First-principles data

Task: estimate the r2SCAN result for Ge6La2Zn3 [#63].
Answer: reflectance (450 nm) 56 %, reflectance (550 nm) 57 %, reflectance (633 nm) 56 % and reflectance (650 nm) 55 %

Q: What does r2SCAN give for Ag2PdSr4 [#12]?
A: The reflectance (450 nm) is 52 %, the reflectance (550 nm) is 59 %, the reflectance (633 nm) is 62 % and the reflectance (650 nm) is 63 %.

Q: What does r2SCAN give for Au3GaMg [#59]?
A: The reflectance (450 nm) is 62 %, the reflectance (550 nm) is 71 %, the reflectance (633 nm) is 69 % and the reflectance (650 nm) is 68 %.

Task: estimate the r2SCAN result for GaLa3Mg2 [#65].
Answer: reflectance (450 nm) 57 %, reflectance (550 nm) 60 %, reflectance (633 nm) 60 % and reflectance (650 nm) 60 %

Q: What does r2SCAN give for La2Ni2GeSi [P-6m2]?
A: The reflectance (450 nm) is 43 %, the reflectance (550 nm) is 46 %, the reflectance (633 nm) is 47 % and the reflectance (650 nm) is 48 %.

Q: What does r2SCAN give for CoNbRu [#194]?
A: The reflectance (450 nm) is 58 %, the reflectance (550 nm) is 62 %, the reflectance (633 nm) is 62 % and the reflectance (650 nm) is 62 %.

Task: estimate the r2SCAN result for Ag5Au6Ge [#71].
Answer: reflectance (450 nm) 54 %, reflectance (550 nm) 72 %, reflectance (633 nm) 78 % and reflectance (650 nm) 79 %

Q: What does r2SCAN give for Al5CrRh [#123]?
A: The reflectance (450 nm) is 48 %, the reflectance (550 nm) is 53 %, the reflectance (633 nm) is 52 % and the reflectance (650 nm) is 52 %.

Task: estimate the r2SCAN result for SbZn2 [#12].
Answer: reflectance (450 nm) 69 %, reflectance (550 nm) 69 %, reflectance (633 nm) 70 % and reflectance (650 nm) 69 %

Q: What does r2SCAN give for B4MoRh2 [#71]?
A: The reflectance (450 nm) is 54 %, the reflectance (550 nm) is 55 %, the reflectance (633 nm) is 54 % and the reflectance (650 nm) is 55 %.

Q: What does r2SCAN give for Ga2Ni4Sc [#69]?
A: The reflectance (450 nm) is 43 %, the reflectance (550 nm) is 47 %, the reflectance (633 nm) is 50 % and the reflectance (650 nm) is 51 %.

Task: estimate the r2SCAN result for Pd2PtSb [#216].
Answer: reflectance (450 nm) 45 %, reflectance (550 nm) 43 %, reflectance (633 nm) 60 % and reflectance (650 nm) 62 %

Q: What does r2SCAN give for Al2MgPt4Y [#166]?
A: The reflectance (450 nm) is 57 %, the reflectance (550 nm) is 68 %, the reflectance (633 nm) is 70 % and the reflectance (650 nm) is 70 %.

Q: What does r2SCAN give for Ca2Ge4Ir3Pd [#115]?
A: The reflectance (450 nm) is 49 %, the reflectance (550 nm) is 58 %, the reflectance (633 nm) is 67 % and the reflectance (650 nm) is 68 %.

Q: What does r2SCAN give for CoMo4V5 [#123]?
A: The reflectance (450 nm) is 57 %, the reflectance (550 nm) is 58 %, the reflectance (633 nm) is 61 % and the reflectance (650 nm) is 61 %.

Q: What does r2SCAN give for CrPd3Ti4 [#123]?
A: The reflectance (450 nm) is 47 %, the reflectance (550 nm) is 49 %, the reflectance (633 nm) is 55 % and the reflectance (650 nm) is 56 %.

Task: estimate the r2SCAN result for C2CaCoMn [#119].
Answer: reflectance (450 nm) 40 %, reflectance (550 nm) 39 %, reflectance (633 nm) 38 % and reflectance (650 nm) 40 %

Task: estimate the r2SCAN result for In3(BF4)2 [R-3m].
Answer: reflectance (450 nm) 28 %, reflectance (550 nm) 20 %, reflectance (633 nm) 18 % and reflectance (650 nm) 18 %

Task: estimate the r2SCAN result for Ag2SnZn [#123].
Answer: reflectance (450 nm) 72 %, reflectance (550 nm) 67 %, reflectance (633 nm) 70 % and reflectance (650 nm) 72 %

Q: What does r2SCAN give for Ag5Al4Ga2 [#12]?
A: The reflectance (450 nm) is 73 %, the reflectance (550 nm) is 75 %, the reflectance (633 nm) is 76 % and the reflectance (650 nm) is 76 %.

Q: What does r2SCAN give for Al5Ga2 [#166]?
A: The reflectance (450 nm) is 97 %, the reflectance (550 nm) is 97 %, the reflectance (633 nm) is 97 % and the reflectance (650 nm) is 97 %.

Task: estimate the r2SCAN result for Ag2Ba2Sn [#15].
Answer: reflectance (450 nm) 44 %, reflectance (550 nm) 52 %, reflectance (633 nm) 55 % and reflectance (650 nm) 55 %

Q: What does r2SCAN give for Cu3Mg2Si [#194]?
A: The reflectance (450 nm) is 64 %, the reflectance (550 nm) is 63 %, the reflectance (633 nm) is 57 % and the reflectance (650 nm) is 57 %.

Task: estimate the r²SCAN+rVV10 result for La3OSc [#221].
Answer: reflectance (450 nm) 65 %, reflectance (550 nm) 70 %, reflectance (633 nm) 71 % and reflectance (650 nm) 70 %

Q: What does r2SCAN give for AlGa4La2Zn3 [#115]?
A: The reflectance (450 nm) is 57 %, the reflectance (550 nm) is 58 %, the reflectance (633 nm) is 57 % and the reflectance (650 nm) is 57 %.

Q: What does r2SCAN give for AuTiZn2 [#216]?
A: The reflectance (450 nm) is 36 %, the reflectance (550 nm) is 42 %, the reflectance (633 nm) is 49 % and the reflectance (650 nm) is 50 %.

Task: estimate the r2SCAN result for CaPSc [#139].
Answer: reflectance (450 nm) 35 %, reflectance (550 nm) 23 %, reflectance (633 nm) 24 % and reflectance (650 nm) 24 %

Q: What does r2SCAN give for AsPrS [#62]?
A: The reflectance (450 nm) is 38 %, the reflectance (550 nm) is 41 %, the reflectance (633 nm) is 39 % and the reflectance (650 nm) is 39 %.

Q: What does r²SCAN+rVV10 give for BaLaS2 [#166]?
A: The reflectance (450 nm) is 6 %, the reflectance (550 nm) is 9 %, the reflectance (633 nm) is 10 % and the reflectance (650 nm) is 9 %.

Task: estimate the r2SCAN result for As3Sb2Sc6Te [#12].
Answer: reflectance (450 nm) 42 %, reflectance (550 nm) 38 %, reflectance (633 nm) 39 % and reflectance (650 nm) 40 %

Task: estimate the r2SCAN result for Al2Ca3Sn4 [#12].
Answer: reflectance (450 nm) 57 %, reflectance (550 nm) 54 %, reflectance (633 nm) 53 % and reflectance (650 nm) 53 %

Task: estimate the r2SCAN result for Ba3Pd2Sn4 [#12].
Answer: reflectance (450 nm) 37 %, reflectance (550 nm) 40 %, reflectance (633 nm) 47 % and reflectance (650 nm) 47 %